| Crystal | Symmetry | System | Functional | Remark | Result |
|---|---|---|---|---|---|
| gas-phase reaction ZrCp(OtBu)3 → ZrCp(OtBu)2 + OtBu | - | - | PBE0-D3(BJ) | - | Zr-L bond length in the reactant (L = leaving ligand, bound through O) 1.928 angstrom; summed Wiberg-Mayer bond order to the departing ligand 0.98; relaxed force constant of the dissociating bond 347 N/m; q_Bader(leaving ligand) in the reactant -0.65 e; vertical electronic dissociation energy (unrelaxed fragments) 488 kJ mol⁻¹ |
| dissociation step cyclo[CH2CHCHCHCHCH]_ads → C6H6_ads + H_ads on the Ru(10-11) slab | - | - | rev-vdW-DF2 | not checked against measurements | energy change of the surface reaction, each species adsorbed on its own -0.80 eV |
| AlN | - | nickel diffusing interstitially, path: the lowest for long-range travel within one plane, charge 0 | HSE06 | not checked against measurements | migration barrier 0.93 eV; migration volume ΔVm = ∂Em/∂P 1.1 Å^3; dE_m/dε for in-plane biaxial strain, (001) plane (ε > 0 in tension) -5 meV/%; min. dE_m/dε over orientations (uniaxial stress ∥ [100], tensile ε > 0) -24 meV/%; upper limit over orientations of the slope of hopping barrier versus tensile strain, uniaxial loading along [100] 18 meV/% |
| t-phase ZrO2 (space group P42/nmc) with 3.12 cation% Y and 3.12 cation% Nb | - | relaxed lattice parameters and positions (zero stress), one Zr30YNbO64 SQS, no configurational averaging | PBEsol | the same calculation in r2SCAN+rVV10 missed its lab check | average low-frequency dielectric constant at constant strain 51.2; smallest principal component of the clamped static dielectric tensor 20.4; intermediate principal low-frequency dielectric constant at constant strain, ionic plus electronic 63.9; largest eigenvalue of the static dielectric tensor at fixed strain 69.3 |
| chlorine-terminated Ge(111) surface | - | reaction GeH2(g) + Cl* → GeH2Cl* (insertion in a surface bond) at a surface Ge atom, in-plane supercell area 1.25 nm² | transition-state theory on HSE06-D3(BJ)//r²SCAN+rVV10 with a ωB97M-V cluster correction | not checked against measurements; other bonds change too; the saddle may be that of another motion | log₁₀ of the rate of crossing the barrier from the gas, per free site, in s⁻¹, at p = 1 Torr and T = 300 °C 3.3; log₁₀ of the rate of crossing the barrier from the gas, per free site, in s⁻¹, at p = 1 Torr and T = 400 °C 3.0; log₁₀ of the rate of crossing the barrier from the gas, per free site, in s⁻¹, at p = 1 Torr and T = 500 °C 2.8; log k (base 10, s⁻¹) referenced to the adsorbed state, T = 300 °C 10.2; log k (base 10, s⁻¹) referenced to the adsorbed state, T = 400 °C 10.6; log k (base 10, s⁻¹) referenced to the adsorbed state, T = 500 °C 10.8 |
| the reaction SiH3* → SiH2* + H* on Si-terminated hexagonal MoSi2(10-11) | - | - | RPBE//rev-vdW-DF2 | - | activation energy from the adsorbed reactant 0.00 eV |
| alpha-Ga2O3 | R-3c | tantalum incorporated on the gallium sublattice (Ta_Ga), defects of charge +2 at 1×10²⁰ cm⁻³, no scattering by free electrons or holes, mean over crystal directions | PBEsol (partly with r²SCAN force constants) + T-matrix and Boltzmann transport | the same calculation in r2SCAN missed its lab check on dopants that give free carriers; the defect's scattering is probably a little low | lattice thermal conductivity κL at 200 K 18.7 W/(m·K); lattice thermal conductivity κL at 400 K 9.28 W/(m·K); lattice thermal conductivity κL at 600 K 6.38 W/(m·K) |
| unsupported (001) nanosheet comprising 6 cationic layers of t-Hf0.5Zr0.5O2 (P42/nmc) | - | indexed using lattice parameters 3.6, 3.6 and 5.2 Å, alternating planes of hafnium and zirconium, uptake of 2 H2O per 26 Å² cell on each face | one-shot HSE06 on r²SCAN+rVV10 orbitals and geometries | not checked against measurements; it may have no barrier to the lower form; sensitive to the arrangement of H; only metastable; the k-mesh can miss a band edge | ionisation potential averaged over the two faces 7.28 eV; EA (average of both surfaces) 1.30 eV; theoretical bandgap (counting any surface states) 6.0 eV |
| ZnO | P63mc | Te on O's site at the I1 stacking fault on (0001), charge 0 | r²SCAN | not checked against measurements | segregation energy at the site closest to the fault plane (negative = bound) -0.072 eV; E_seg at the most stable site near the fault, negative for binding -0.107 eV; change in fault energy per 1% of sites, estimated for a dilute random solid solution -0.8 mJ/m² |
| monoclinic InGaZnO4 | P2/m | vacant zinc site complexed with tin incorporated on the indium sublattice (Va_Zn–Sn_In), Ga and Zn ordered in rows, charge -1, on the In site with 6 O at 2.17 to 2.23 Å, atom: O with 2 Ga at 1.84 Å and 1 Zn at 2.12 Å, 2.1 Å from the defect | r²SCAN ΔSCF | such values missed their lab check | O 1s core-level shift relative to the same site in the perfect crystal -1.12 eV; O 1s binding energy minus its site-averaged value in the defect-free lattice -0.86 eV; initial-state contribution to the O 1s core-level shift relative to the same site in the perfect crystal -1.18 eV; final-state contribution to the O 1s core-level shift relative to the same site in the perfect crystal 0.06 eV |
| two-atom system of uncharged Y and Mo in free space | - | lowest state identified, atoms colliding head-on, vs. initial relative kinetic energy | scalar-relativistic ωB97M-V | not checked against measurements | minimum interatomic separation R_min in a collision at 1000 eV 0.656 angstrom; minimum interatomic separation R_min in a collision at 3000 eV 0.468 angstrom |
| TiSi2(001) (Strukturbericht C54, clean surface) | - | C atom (bonded to H and 2 C; one of 2 alike) of intact adsorbed MgCp2, at a coverage of 0.64/nm² | r²SCAN+rVV10 | the thin slab distorts; the surface is metastable, as it has a lower form; partly dissociated, with a bond stretched by over 18% | C–H bond length 1.08 angstrom; lower end of the C–C bond-length range 1.39 angstrom; upper end of the C–C bond-length range 1.42 angstrom; height above the topmost non-hydrogen atom of the adsorbate-free surface 3.0 angstrom |
| HfO2:Ba (Pca2₁, 3.12% cation-site substitution, 1.56% of O sites vacant for charge balance) | - | biaxially strained (-3%) (001) film, single Hf31BaO63 SQS, coherent polarization reversal, O-crossing path through Pbcm (cation planes traversed) | r²SCAN | not checked against measurements | activation barrier for ferroelectric switching 126.4 meV per formula unit; energy difference between the reversed and initial states at fixed dopant positions -0.1 meV per formula unit; Psp (half the switching charge along c) 63.5 μC/cm² |
| CO adsorbed on amorphous SiO2 with 4.1 F per nm² | - | coverage 0.69 per nm², intact | r²SCAN+rVV10 | not checked against measurements; one small patch, and a learned potential made the glass; the surface is metastable, as it has a lower form | adsorption energy, negative when adsorption is favourable -0.20 eV |
| bare Au(111) | - | ordered monolayer of the carboxylic acid C19H38O2 (R-COOH → RCOO* + ½ H2, R = octadecyl), 5.49 molecules per nm², 2 per cell | rev-vdW-DF2 | this kind of calculation missed its lab check; such changes were mostly too negative; without the herringbone reconstruction | WF shift vs. uncoated substrate -1.03 eV |
| a-HfO2 | - | reaction Hf-O + HBr → Hf-Br + H-O of one molecule with one Hf-O bond, mean value for 3 representative bonds | PBE0-D3(BJ) on r²SCAN+rVV10 geometries | the same calculation in r2SCAN+rVV10 missed its lab check on reaction energies; a learned potential made the glass; the search is unsure in glasses with a metal; many such bonds gave no path; at some sites it includes a lasting rearrangement of the glass | reaction energy relative to the gas-phase molecule and the pristine glass (negative = exothermic) 1.93 eV |
| amorphous mixed oxide of indium, gallium and zinc in the atomic proportions 1:3:2 | - | Zn atom (neighbours O at 1.90, 1.94, 2.02 and 2.15 Å; nearest metal Zn at 2.78 Å; 1.58 Å from the defect) at an O vacancy (charge +1; the missing O was bonded to 2 Ga and 2 Zn; nearest metals Zn at 1.6 Å, Ga at 1.8 Å, Ga at 2.3 Å, Zn at 2.4 Å and Ga at 3.4 Å) | r²SCAN | not checked against measurements; a learned potential made the glass; the isotropic part lacks core polarization; this form is never the stable one in HSE06 | isotropic value of the ⁶⁷Zn hyperfine A tensor 51.1 MHz; smallest-magnitude ⁶⁷Zn A-tensor principal component 45.1 MHz; intermediate-magnitude ⁶⁷Zn A-tensor principal component 46.9 MHz; ⁶⁷Zn hyperfine coupling Azz (largest-magnitude principal value) 61.4 MHz |
| bare α-Al2O3(0001) | - | F atom (bonded to C, and to Al of the surface) of intact adsorbed CF4, coverage 0.73 per nm² | PBEsol ΔSCF on r²SCAN+rVV10 geometries | not checked against measurements | F 1s core-level shift with respect to C-bound F in gaseous CF4 -0.25 eV |
| amorphous mixed oxide of indium, gallium and zinc in the atomic proportions 4:2:3 | - | O atom (bonded to 3 In and 1 Zn at 1.94 to 2.35 Å), pristine structure from quench run 6 | HSE06 on r²SCAN geometries | such values missed their lab check; a learned potential made the glass | C_Q(¹⁷O) 1.07 MHz |
| bare W(110) | - | C atom (bonded to H and 2 N, and to W of the surface) of intact adsorbed imidazole, coverage 0.88 per nm² | r²SCAN on r²SCAN+rVV10 geometries | - | Bader atomic charge q(C) in the electronic ground state 0.31 e; final-state Bader charge of C, including the core-hole charge -0.48 e; gain in QTAIM electron population of the adsorbate due to the core hole (exaggerates the charge transfer) 0.77 |
| CH3N(CH3)CH2CHN(CH2)CH3* → CH3N(CH3)CH2CN(CH2)CH3* + H* on the Si-terminated NiSi2(111) surface | - | - | optB88-vdW//rev-vdW-DF2 | the same calculation in rev-vdW-DF2 missed its lab check | activation energy from the adsorbed reactant 1.15 eV |
| self-trapped holes (a peroxide at charge +2) in amorphous In-Ga oxide (In:Ga = 1:1) | - | on atoms within a few Å of an O site at the top of the valence band, originally bonded to Ga at 1.87 Å, In at 2.04 Å, In at 2.23 Å | HSE06 (relaxed in HSE06) | a learned potential made the glass; not checked against measurements, and a related check on crystals missed; one site in one model | transition level ε(+2/0) measured down from the CBM 1.18 eV; transition level ε(+2/0) measured from the VBM 1.47 eV |
| the gas-phase dissociative ionization e⁻ + Ir(CO)(NH3) → Ir(CO)⁺ + NH3 + 2 e⁻ | - | - | ωB97M-V//ωB97X-D3(BJ) | not checked against measurements | thermodynamic threshold energy at 0 K 10.17 eV |
| the reaction CH3C* → CH2C* + H* on Ni-terminated δ-Ni2Si(100) (axes b < a < c) | - | - | optB88-vdW//rev-vdW-DF2 | the same calculation in rev-vdW-DF2 missed its lab check | activation energy from the adsorbed reactant 0.47 eV |
| splitting of a free AlCl2(OH) molecule into neutral AlCl(OH) and Cl fragments | - | - | ωB97M-V//ωB97X-D3(BJ) | not checked against measurements | bond dissociation energy at 0 K 5.09 eV |
| Hf0.5Zr0.5O2 in the monoclinic P21/c phase | - | coherent with the (001) plane of the polar phase at -2% biaxial strain, in its own most stable orientation, one SQS supercell (Hf16Zr16O64) | HSE06 on r²SCAN+rVV10 geometries | not checked against measurements | theoretical bandgap 5.5 eV |
| clean CoSi2(111) with the surface stacking sequence Si/Co/Si | - | surface Si atom (bonded to 2 Co and 2 Si, and to C of the adsorbate; level with the adsorbate-free surface's top heavy atom; one of 2 alike) beside intact adsorbed CF, at a coverage of 0.91/nm² | PBEsol ΔSCF on r²SCAN+rVV10 geometries | its lab check passed, but had no case like this; at best metastable, as a reacted form is lower; a bond of the surface opens | binding energy Eb of the silicon 2p3/2 level with respect to the Fermi energy after calibration to one experimental line 99.23 eV; XPS chemical shift of Si 2p3/2 from the substrate component -0.35 eV |
| MoOCl4 on H/Mo(110) at an H precoverage of 5.3 atoms/nm² | - | slab cell with a surface area of 1.12 nm² | optB88-vdW//rev-vdW-DF2 | the same calculation in rev-vdW-DF2 missed its lab check on clean surfaces; an adsorbed state may be short-lived; it may split as it lands | surface binding energy of the adsorbate, Eb (negative if bound) -5.77 eV; coverage-induced change in adsorption energy from the clean surface (positive if weaker) 0.21 eV |
| amorphous mixed oxide of indium, gallium and zinc in the atomic proportions 1:1:2 | - | O atom (bonded to 1 In, 1 Ga and 2 Zn at 1.88 to 2.12 Å), pristine structure from quench run 2 | LAK on r²SCAN geometries | such values missed their lab check; a learned potential made the glass | C_Q(¹⁷O) -2.37 MHz |
| Ir(111) (clean surface) | - | surface Ir atom (bonded to 9 Ir, and to O of the adsorbate; level with the adsorbate-free surface's top heavy atom) beside intact adsorbed MeOH, at a coverage of 0.98/nm² | r²SCAN on r²SCAN+rVV10 geometries | - | Bader atomic charge q(Ir) in the electronic ground state 0.12 e; final-state Bader charge of Ir, including the core-hole charge -0.04 e |
| a-InGaO (In:Ga = 2:1) | - | O atom (bonded to 2 In and 1 Ga; to 1 In and 2 Ga without the defect; 3.68 Å from the defect) at an O vacancy (charge +2; the missing O was bonded to 1 In and 2 Ga; nearest metals Ga at 2.3 Å, Ga at 2.4 Å, In at 2.4 Å, Ga at 3.1 Å and Ga at 3.1 Å) | r²SCAN | such values missed their lab check; a learned potential made the glass; the structure isn't a minimum in HSE06; includes a lasting rearrangement of the glass | C_Q(¹⁷O) 5.90 MHz; ηQ 0.58 |
| cleavage of hydrogen from surface-bound CF2CCHC(CF2)OH, with CF2CCHC(CF2)O and H both staying adsorbed, on θ-CuAl2(001) terminated by aluminum | - | - | rev-vdW-DF2 | this method missed its lab check | activation energy from the adsorbed reactant 0.81 eV; TS energy vs. gas-phase reactant -2.47 eV |